DFT results

r²SCAN run on Ru at the Σ7 (321)[-111] symmetric tilt grain boundary in fcc Rh, one solute atom per 0.81 nm² (remark: not checked against measurements; the host has moments that may be an artifact) finished: energy change on moving the solute from a substitutional site in bulk Rh to the free-surface site where cleavage leaves it = 0.38 eV
PBEsol on HSE06 geometries run on B4 zinc(II) oxide, substitutional Rh impurity at the Zn site (RhZn), charge 0, spin 3/2, about C3v symmetry, nucleus: Zn with 4 O at 1.96 to 1.98 Å, 3.27 Å from the atom with the most spin, mean of 6 alike (remark: the isotropic part lacks core polarization) finished: a_iso(⁶⁷Zn) = -0.10 MHz, axial hyperfine parameter b(⁶⁷Zn) (where A∥ = a + 2b) = -0.29 MHz
r2SCAN with semicore states run on a-InGaZnO (In:Ga:Zn = 3:1:1), Ga atom (bonded to 4 O at 1.83 to 1.91 Å), undefected host, quenched structure no. 5 (remark: such values missed their lab check; a learned potential made the glass) finished: ⁷¹Ga quadrupole coupling constant (C_Q) = -19.4 MHz
optB88-vdW//rev-vdW-DF2 run on Ir(C₂H₄)₂ adsorbed on the Ir(100) surface (remark: the same calculation in rev-vdW-DF2 missed its lab check; a bond is so stretched that an adsorbate may be little more than its pieces) finished: E_f [reference phases: Ir(s), CH₄(g), H₂(g)] = 2.17 eV
PBEsol on HSE06 geometries run on α-quartz silicon dioxide, complex formed by a substitutional Zr impurity at the Si site and the Cu interstitial (Zr(Si)–Cuᵢ), charge 0, spin 1/2, about C1 symmetry, nucleus: O with 1 Si at 1.59 Å and 1 Zr at 1.99 Å, 2.69 Å from the atom with the most spin (remark: this charge is never the stable one) finished: ¹⁷O Fermi contact term = -24.7 MHz, ¹⁷O dipolar hyperfine coupling T (A∥ = a_iso + 2T) = -12.6 MHz, quadrupolar coupling constant χ of oxygen-17 = -2.40 MHz, spin-up minus spin-down electron count in the atom's Voronoi cell = 0.095 electrons
r²SCAN run on amorphous In-Zn oxide (In:Zn = 2:1), In atom (bonded to 6 O; to 5 O without the defect; 2.69 Å from the defect) at an O vacancy holding two H (charge +2; as one H on metal and a hydroxyl; the missing O was bonded to 3 In and 1 Zn; nearest metals In at 2.1 Å, In at 2.1 Å, In at 2.6 Å, Zn at 2.9 Å and In at 3.2 Å) (remark: not checked against measurements; a learned potential made the glass; without the cell's charged background, about 0.2 eV higher per unit of positive charge; with the core hole its sign may differ) finished: initial-state indium 1s core-electron binding energy minus its mean value in the film without defects = 0.50 eV, initial-state ΔBE(In 1s) vs. the same atom without the defect = 0.49 eV
r²SCAN run on amorphous Ga-Zn oxide (Ga:Zn = 2:1), Ga atom (bonded to 4 O; 2.92 Å from the defect) at interstitial H (charge -1; as a hydroxyl; nearest metals Ga at 2.4 Å, Ga at 2.6 Å, Ga at 2.8 Å, Ga at 2.9 Å and Ga at 3.1 Å) (remark: not checked against measurements; a learned potential made the glass; metals trap two of the electrons; without the cell's charged background, about 0.2 eV higher per unit of positive charge; with the core hole its sign may differ) finished: initial-state gallium 1s core-electron binding energy minus its mean value in the film without defects = 0.03 eV, initial-state ΔBE(Ga 1s) vs. the same atom without the defect = 0.19 eV
r2SCAN ΔSCF on r2SCAN+rVV10 geometries run on surface-hydroxylated m-HfO₂(1̄11) (2.3 OH_t and 2.3 OH_br per nm²), surface Hf atom (bonded to 6 O, and to N of the adsorbate; 1.5 Å below the adsorbate-free surface's top heavy atom; one of 2 alike) beside intact adsorbed Al(NMe2)3, coverage = 0.76/nm2 (remark: its lab check passed, but had no case like this; less sure for a transition metal in a compound) finished: Hf 4f7/2 initial-state shift vs. the substrate line = -0.01 eV
rev-vdW-DF2 run on reaction AlH3(N(CH3)3)* → AlH2(N(CH3)3)* + H* on Al/Ni-terminated NiAl(110) precovered with 0.6 iPr-amd per nm², 1.64 nm² cell, iPr-amd: N,N'-diisopropylacetamidinate (remark: this method missed its lab check on clean surfaces' barriers; the clean surface's cell may differ in width) finished: transition-state energy relative to that on the clean surface, both referenced to the gas phase = 0.03 eV
r2SCAN ΔSCF run on 4H-silicon carbide, complex formed by a substitutional F impurity at the C site and a substitutional Ge impurity at the Si site (FC–GeSi), 4H polytype, charge +1, on the C site with 4 Si at 1.89 Å and the Si site with 4 C at 1.89 to 1.90 Å, atom: C with 3 Si at 1.88 to 1.91 Å and 1 Ge at 2.05 Å, 2.0 Å from the defect (remark: such values missed their lab check) finished: C 1s core-level shift relative to the same site in the perfect crystal = 0.48 eV, ΔEB(C 1s) relative to the perfect-crystal C site average = 0.51 eV, initial-state C 1s binding-energy shift with respect to the corresponding site in the pristine crystal = 0.73 eV, core-hole screening component of the carbon 1s XPS chemical shift vs. the same crystallographic site in the defect-free crystal = -0.25 eV
HSE06 run on β-silicon nitride, Rh interstitial (Rhᵢ), charge +1, spin 1, about S6 symmetry, nucleus: N with 3 Si at 1.76 Å and 1 Rh at 2.46 Å, 2.46 Å from the atom with the most spin, mean of 6 alike finished: net p-electron spin within the atom's projector augmented-wave sphere = 0.039 electrons
PBEsol ΔSCF on HSE06 geometries run on coherently strained Si₀.₅Ge₀.₅ on (001) silicon, Si atom (bonded to 3 Si at 2.35 to 2.42 Å; 2.1 Å from the defect's centre; 2.0 Å into the Si from the interface) at a Si vacancy (charge -2; 3.4 Å into the Si from the interface) in a stack (remark: atoms' shifts narrowly missed their lab check; one small model of the interface; the frozen core made Si's shifts 12% too large in test molecules) finished: Si 2p BE shift vs. the same atom without the defect = -0.77 eV, Si 2p core-level shift in the initial-state approximation, with respect to the same atom in the absence of the defect = -0.59 eV, final-state (screening) contribution to the Si 2p binding energy shift relative to the same atom in the defect-free structure = -0.18 eV